amorphous indium gallium oxide with an atomic In:Ga ratio of 1:2, O atom (bonded to 2 In and 1 Ga at 1.83 to 2.26 Å), defect-free, quenched sample 5 / LAK on r²SCAN geometries (remark: such values missed their lab check; a learned potential made the glass) / ¹⁷O QCC (C_Q) 4.95 MHz
a-InGaZnO<sub>4</sub> cooled at a rate of 3 × 10¹² K/s, O atom (neighbours Zn at 1.94 Å (which has 4 O), Zn at 2.03 Å (4 O), Zn at 2.11 Å (4 O), In at 2.13 Å (6 O); 3.46 Å from the defect) at an O vacancy (charge +2; the missing O was bonded to 2 In and 2 Zn; nearest metals Zn at 2.1 Å, In at 2.2 Å, In at 2.3 Å, Zn at 2.5 Å and Ga at 2.7 Å) / HSE06 on r²SCAN geometries (remark: such values missed their lab check; a learned potential made the glass; includes a lasting rearrangement of the glass) / ¹⁷O QCC (C_Q) -3.33 MHz / electric-field-gradient (EFG) asymmetry η 0.42
amorphous oxide with a metal composition of In:Ga:Zn = 3:2:1, O atom (bonded to 3 In and 1 Ga; 2.91 Å from the defect) at an O vacancy (charge 0; the missing O was bonded to 3 In and 1 Ga; nearest metals Ga at 1.6 Å, In at 2.0 Å, In at 2.6 Å, In at 2.6 Å and In at 3.6 Å) / LAK on r²SCAN geometries (remark: such values missed their lab check; a learned potential made the glass) / ¹⁷O QCC (C_Q) 1.42 MHz
amorphous gallium zinc oxide with an atomic Ga:Zn ratio of 5:1, O atom (bonded to 3 Ga; 3.16 Å from the defect) at an O vacancy (charge +2; the missing O was bonded to 2 Ga and 1 Zn; nearest metals Ga at 1.6 Å, Ga at 2.4 Å, Zn at 2.8 Å, Ga at 3.4 Å and Ga at 3.6 Å) / HSE06 on r²SCAN geometries (remark: such values missed their lab check; a learned potential made the glass) / ¹⁷O QCC (C_Q) 5.92 MHz